Calculated properties

Calculations on polar orthorhombic (Pca21) HfO2 with La on 3.12% of the cation sites, Al on 3.12% of the cation sites and compensating vacancies on 1.56% of the O sites (stress-free, one quasi-random Hf30LaAlO63 cell, uniform polarization reversal with the polar and spacer layers swapping roles) with r2SCAN (remark: not checked against measurements; another path to the same state is lower) yield an energy barrier to polarisation reversal, ΔE_b of 55.8 meV per formula unit.
With r2SCAN on HSE06 geometries, we obtain for the O interstitial paired with N on a lattice site in silicon (Si) (charge 0, spin 1/2, about C1 symmetry, nucleus: Si with 3 Si at 2.32 to 2.33 Å, with the most spin) (remark: the isotropic part lacks core polarization) an isotropic HFCC of ²⁹Si of -275 MHz and a b(²⁹Si) (A∥ = a + 2b) of -61.7 MHz.
Calculations on the gas-phase electron-impact dissociative ionization ZrCl(NH₂)₂ + e⁻ → Cl⁺ + Zr(NH₂)₂ + 2e⁻ with r2SCAN-D4//ωB97X-D3(BJ) (remark: not checked against measurements; a ground state's spin is unsure) yield a thermochemical onset at 0 K of 18.58 eV.
Calculations on a Ga atom (bonded to 4 O; 2.66 Å from the defect) at an O vacancy (charge +2; the missing O was bonded to 3 Ga; nearest metals Ga at 1.9 Å, Ga at 2.0 Å, Ga at 2.1 Å, Ga at 2.7 Å and Ga at 2.9 Å) in a-Ga₂O₃ with HSE06 on r2SCAN geometries (remark: such values missed their lab check; a learned potential made the glass) yield a ⁷¹Ga quadrupolar coupling constant C_Q of -16.7 MHz.
With HISS, we obtain for oxygen vacancy in amorphous indium–gallium–zinc oxide (In:Ga:Zn atomic ratio 3:1:1) (remark: a learned potential made the glass; not checked against measurements; leaves out sites that trap nothing; some of its traps are shallow in r2SCAN, and may ionise in a larger cell) a SD of the (+2/0) CTL over sites of 0.39 eV, a spread (1σ) of the +2/0 defect transition level over sites, once any downhill hop has occurred in each charge state of 0.35 eV and a σ of the (+2/0) transition level over sites, same site for both charge states of 0.40 eV.
Calculations on a C atom (in C2H3O2, which has no bond to the surface; bonded to 2 O and C) of reacted acetic acid (split into C2H3O2 (with no bond to the surface) and H (on N)) on AlN(0001) with its top Al layer fully capped by NH₂ and NH₃ in a 3:1 ratio (coverage 1.00 per nm²) with r2SCAN ΔSCF on r2SCAN+rVV10 geometries (remark: its lab check passed, but had no case like this; the slab has an unscreened polarization field; the slab's own field lowers the top's lines by roughly 0.55 eV against the substrate's; other products may be lower) yield a C 1s core ionization energy (relative to the vacuum level of the surface with no adsorbate, calibrated using one experimental peak) of 291.62 eV.
Calculations on a lone Sn ad-atom directly on GaN(101̄0), with no layer in between (unreacted with the surface) with rev-vdW-DF2 (remark: the same calculation in r2SCAN+rVV10 missed its lab check; the program warned about an electronic state) yield an adsorption energy relative to the isolated gas-phase atom (positive = exothermic) of 2.89 eV.
With PBE0-D3(BJ)//ωB97X-D3(BJ), we obtain for the gas-phase ion-pair formation e⁻ + MoCl4(PMe3)2 → MoCl3(PMe3)2⁺ + Cl⁻ + e⁻ (remark: not checked against measurements) a thermochemical onset at 0 K of 5.60 eV.
With harmonic transition-state theory on optB88-vdW//rev-vdW-DF2, we obtain for the reaction CCHCH2CCCH2CH2CO* + O* → CCHCHCCCH2CH2CO* + OH* on Ru(0001) (remark: the same calculation in rev-vdW-DF2 missed its lab check on barriers) a log10 of the forward rate constant in site⁻¹ s⁻¹ at 200 °C and unit coverages of -1.3, a log10 of the forward rate constant in site⁻¹ s⁻¹ at 300 °C and unit coverages of 1.2, a log10 of the forward rate constant in site⁻¹ s⁻¹ at 400 °C and unit coverages of 3.1 and a log10 of the reverse rate constant in s⁻¹ at 300 °C, per site at unit coverages of 5.7.
With ωB97M-V//ωB97X-D3(BJ), we obtain for the gas-phase dissociative electron attachment e⁻ + SiF2Cl2 → SiF2Cl + Cl⁻ (remark: not checked against measurements) a thermochemical onset at 0 K of 1.41 eV.
Calculations on [WO₂(C₂H₄NO₂)(C₂H₅NO₂)(OH)]⁰(aq) (distorted octahedral, singlet, ligand bound by 1 amine N and 2 carboxyl O, protonated at amine N; ligand, in any protonation state: glycinate) with B3LYP-D4/C-PCM with no outer waters yield a shortest W–O bond distance to the ligand's carboxyl O of 2.048 Å, a W–O(ligand carboxyl) bond length (max.) of 2.208 Å, a r(W–N_amine) of 2.358 Å, a shortest bond length from W to oxo of 1.739 Å, a longest bond length from W to oxo of 1.745 Å and a W–OH distance of 1.923 Å.
With HSE06+rVV10 on r2SCAN+rVV10 geometries, we obtain for Y (single atom) / free-standing pristine 1L 1H-WS₂ (remark: the same calculation in r2SCAN+rVV10 missed its lab check) an adsorption energy at the most stable site, relative to the isolated atom (positive = bound) of 1.84 eV and a relative energy of the permeation transition state (reference: isolated atom) of 3.06 eV.
With r2SCAN+rVV10, we obtain for a free-standing brookite TiO₂(100) slab with 3 cation layers (indexed on a 9.2 × 5.4 × 5.1 Å cell, bare) (remark: not checked against measurements; the k-mesh can miss a band edge) an electron affinity (EA) from the bulk conduction band minimum, higher-vacuum-level face of 5.48 eV and an electron affinity measured from the bulk E_C to the lower of the two surface vacuum levels of 5.30 eV.
Calculations on the reaction Ni(acac)* → Ni(CH3C(O)CHC(CH2)O)* + H* on Ni/Si-terminated NiSi(111) (acac: acetylacetonate) with RPBE//rev-vdW-DF2 (remark: the barrier may be far too high, as the path may not begin at the reactant's lowest pose) yield an intrinsic activation energy of the surface step, from the adsorbed reactant of 1.26 eV.
Calculations on hydroxylated m-ZrO₂(1̄11) (4.5 bridging OH nm⁻²) after exchange of 4.5 OH nm⁻² for F (1.33 nm² cell) with r2SCAN+rVV10 yield a surface-modification-induced change in vacuum level relative to the electrostatic potential at the slab center of 0.84 eV.
Calculations on a regular Hf atom (as a self-trapping site) (charge -1; spin moment 1 μB; 2.0 Å into the amorphous HfO2 from the interface; nearest its centre are Hf at 0.0 Å, O at 2.1 Å and O at 2.1 Å) in a stack of amorphous SiO₂ with an amorphous HfO₂ overlayer with PBEsol on HSE06 geometries (remark: atoms' shifts narrowly missed their lab check; one small model of the interface; includes a wider rearrangement of the stack) yield a change in initial-state O 1s binding energy caused by the defect at one atom 2.3 Å from its centre of 0.12 eV, a change in initial-state Hf 4f binding energy caused by the defect at one atom 3.0 Å from its centre of -0.70 eV, a defect-induced ΔE_B(Hf 4f) (initial state, one atom 3.2 Å from the defect center, lower of 2 distinct values there) of -0.26 eV, a defect-induced Hf 4f core-level binding energy shift (initial-state approximation, single atom at 3.2 Å from the defect centre, higher-valued of 2 groups there) of -0.03 eV, a change in initial-state O 1s binding energy caused by the defect at one atom 3.3 Å from its centre of -0.17 eV and a change in initial-state Hf 4f binding energy caused by the defect at one atom 3.4 Å from its centre of -0.13 eV.
Calculations on an O atom (of a hydroxyl; neighbours Zn at 2.01 Å (which has 5 O), Zn at 2.04 Å (4 O), Zn at 2.08 Å (5 O); H at 1.007 Å; 1.01 Å from the defect) at interstitial H (charge +1; as a hydroxyl; nearest metals Zn at 2.3 Å, Zn at 2.3 Å, Zn at 2.5 Å, In at 2.6 Å and In at 2.7 Å) in a-In–Ga–Zn–O with cation ratio In:Ga:Zn = 3:1:2 with HSE06 on r2SCAN geometries (remark: such values missed their lab check; a learned potential made the glass) yield a NQCC C_Q for ¹⁷O of -3.68 MHz and an asymmetry parameter of the nuclear quadrupole interaction of 0.88.
Calculations on an O atom (bonded to 2 Si at 1.64 to 1.67 Å with an angle of 94°; 4.2 Å into the amorphous SiO2 from the electrode's outer plane) in a stack of amorphous SiO2 between TiN(001) electrodes with 1.7 more O per nm² with LAK ΔSCF on r2SCAN geometries (remark: atoms' shifts narrowly missed their lab check; one small model of the interface; the oxide's binding energies are probably too high) yield an O 1s XPS peak position in binding energy (E_F = 0, calibrated to one measured peak) of 532.65 eV.
Calculations on the gas-phase dissociation TaF4(NHMe) → TaF4 + NHMe with r2SCAN-D4//ωB97X-D3(BJ) (remark: not checked against measurements) yield a bond dissociation energy at 0 K of 3.89 eV.
With HISS, we obtain for H_i in a-In-Ga-Zn-O (In:Ga:Zn = 1:3:6) (154-atom sample no. 3) (remark: a learned potential made the glass; the activation energy is too high, to judge by measurements) a percolation barrier for migration, referenced to the deepest site, charge +1 of 1.42 eV.
Calculations on the initial uptake of (2,4-dimethylpentadienyl)(ethylcyclopentadienyl)ruthenium after the inhibitor 3-hexyne (100 Pa; a layer with a one-molecule gap in each cell wherever it stays) on bare Ru(0001) vs. a-SiO₂ (4.1 OH/nm²) (precursor at 10 Pa) with transition-state theory on optB88-vdW//r2SCAN+rVV10 (no better than guessing on published processes) (remark: r2SCAN+rVV10 missed its lab check on sticking probabilities; first steps on ideal surfaces, not a film's selectivity; one patch of a glass that a learned potential made; the slab has a lower form; this approach missed its lab check on selectivity; uptake on Ru(0001) is rough; uptake on SiO2 is rough) yield a log10[uptake rate on Ru(0001) / uptake rate on SiO₂] at 250 °C of -7.2 and a log10[uptake rate on Ru(0001) / uptake rate on SiO₂] at 350 °C of -7.0.
With r2SCAN+rVV10//rev-vdW-DF2, we obtain for the step MoF₆* + H* → MoF₅* + HF* on Mo₃Si(110) with Si termination (remark: this method puts whole depositions too far uphill) a ΔE_rxn (species adsorbed separately) of -0.01 eV.
With r2SCAN ΔSCF, we obtain for a Zn atom (neighbours O at 2.04, 2.04, 2.04, 2.08 and 2.15 Å; nearest metal In at 2.99 Å) in amorphous In-Zn oxide (In:Zn = 1:1) (defect-free, quenched sample 3) (remark: not checked against measurements; a learned potential made the glass) an E_B(Zn 2p) − ⟨E_B(Zn 2p, defect-free film)⟩ of -0.08 eV.
Calculations on the V(001)/P4mm-BaTiO₃(001)/V(001) junction in short circuit (17 cation planes thick, ending in TiO2, bcc V strained to fit the film, abrupt single-domain model) with spin-polarized r2SCAN+rVV10 on geometries relaxed without spin (remark: the same calculation in r2SCAN+rVV10 missed its lab check; the electrode is strained by up to 5.9%; carriers spilled into the film in r2SCAN+rVV10, so barriers and fields reflect a pinned band edge, not the interface; includes any change in the interface's bonding) yield a change in electron Schottky barrier height on polarization reversal (P away from minus toward the electrode) of 0.22 eV.